Simulation summary

formula  case  theory  remark  Au 4f core-level binding energy shift relative to substitutional Au on the Zr site in charge state -3 [eV]
monoclinic zirconium(IV) oxide  Au incorporated on the Zr sublattice (Au(Zr)), charge -1, atom: Au with 4 O at 1.96 to 2.03 Å, part of the defect  HSE06 ΔSCF on r²SCAN geometries  such values missed their lab check, which had only other elements; the frozen core may make Au's shifts too large  3.01